Calculations on PtAuAg2 (11-20) (space group R-3m) (t_film = 4.2 Å) with optB88-vdW (remark: doubtful: it includes the strain energy of another functional's geometry) yield a surface energy of 1.58 J/m².
With PBEsol, we obtain for the (100) surface of BaNbRhAs2 (space group I-4m2) (12.2 Å film) a surface energy of 1.29 J/m².
Calculations on Sc3PtGa5 (10-10) (space group P-62m) (t_film = 11.4 Å) with r2SCAN+SOC (remark: doubtful: it includes the strain energy of another functional's geometry) yield a surface energy of 1.59 J/m².
Calculations on the (100) surface of MgCdS2 (space group P-4m2) (14.2 Å film) with r2SCAN+D4 yield a surface energy of 0.66 J/m².